Formula	Symmetry	System	Functional	Remark	Electron affinity [eV]
ScBi2SbTe6	Pm, No. 6	atomically thin sheet, 2-layer	rVV10	doubtful	5.02
BeCdSe2	I-42d, No. 122	(110) surface, 6.0-Å-thick slab	PBEsol	-	3.71
ordered GaP0.4Sb0.6	Imm2, No. 44	(100) surface, 6.2-Å-thick slab	r²SCAN-L	-	4.65
TiNiGe	-	(110) film, about 8 Å thick (on the ordered crystal's own axes)	rMS-RPBEl	-	3.82
CdHg3S2Te2	R3m	(11-20) surface, 6.6 Å film	r²SCAN	-	4.33
CdGaNO	Pca21	(010) surface, 13.8 Å film	r²SCAN	-	3.98
FrNbF6	R-3, No. 148	(11-20) surface, 4.1-Å-thick slab	TM	-	3.60
Sb2STe2	-	atomically thin sheet	HSE06	doubtful	4.39